Cu3Mg (space group R-3m) by EAM (force field) (remark: without LO-TO splitting) => highest zone-center phonon 262 cm-1
CdHgS4Zn2 (space group Cm) by Stillinger-Weber (force field) (remark: without LO-TO splitting) => highest zone-center phonon 448 cm-1
NaLaGa8 (space group C2/m) by PET-OMAD-S (machine-learned potential) (remark: without LO-TO splitting) => highest zone-center phonon 235 cm-1
C2TiV (space group P4/mmm) by PBEsol (remark: without LO-TO splitting) => highest zone-center phonon 690 cm-1
CuInSSe (space group P3m1) by PBEsol (remark: without LO-TO splitting) => highest zone-center phonon 277 cm-1
BaS3Se (space group P2_1/m) by PBEsol (remark: without LO-TO splitting) => highest zone-center phonon 381 cm-1
Ga4InPSb4 (space group Cm) by PBEsol (remark: without LO-TO splitting) => highest zone-center phonon 331 cm-1
Al2NP (space group R3m) by PBE (remark: without LO-TO splitting) => highest zone-center phonon 632 cm-1
FeMgO2 (space group R-3m) by MACE-MPA-0 (machine-learned potential) (remark: without LO-TO splitting) => highest zone-center phonon 499 cm-1
Nb2Si6V (space group C222) by PET-OMat-S (machine-learned potential) (remark: without LO-TO splitting) => highest zone-center phonon 416 cm-1
GeHfO4 (space group Cmmm) by LDA (remark: without LO-TO splitting) => highest zone-center phonon 828 cm-1
GePt2Si (space group Pmc2_1) by PET-MAD-S 1.6 (machine-learned potential) (remark: without LO-TO splitting) => highest zone-center phonon 360 cm-1
B2NP (space group P3m1) by PBE (remark: without LO-TO splitting) => highest zone-center phonon 954 cm-1
FePd (space group P6_3/mmc) by MEAM (force field) (remark: without LO-TO splitting) => highest zone-center phonon 176 cm-1
AlO3Sc (space group R-3) by SevenNet-l3i5 (machine-learned potential) (remark: without LO-TO splitting) => highest zone-center phonon 669 cm-1
AgAuNb2Sc2 (space group Cm) by PET-OMat-S (machine-learned potential) (remark: without LO-TO splitting) => highest zone-center phonon 269 cm-1
CoZn (space group P6/mmm) by PET-OMat-S (machine-learned potential) (remark: without LO-TO splitting) => highest zone-center phonon 298 cm-1
AgAlSSe (space group Cc) by PBE (remark: without LO-TO splitting) => highest zone-center phonon 411 cm-1
AlAsBiIn (space group R3m) by PBE (remark: without LO-TO splitting) => highest zone-center phonon 326 cm-1
AgCu2Sn (space group Pmn21) by PET-OMAD-S (machine-learned potential) (remark: without LO-TO splitting) => highest zone-center phonon 193 cm-1
TaW2Mo2 (space group Fmm2) by PET-OMAD-S (machine-learned potential) (remark: without LO-TO splitting) => highest zone-center phonon 240 cm-1
Br4KSc (space group Cmmm) by PBEsol (remark: without LO-TO splitting) => highest zone-center phonon 284 cm-1
S2Se2TeZn5 (space group R3m) by MACE-MPA-0 (machine-learned potential) (remark: without LO-TO splitting) => highest zone-center phonon 293 cm-1
Al2CoPt (space group P2_1) by MACE-MPA-0 (machine-learned potential) (remark: without LO-TO splitting) => highest zone-center phonon 352 cm-1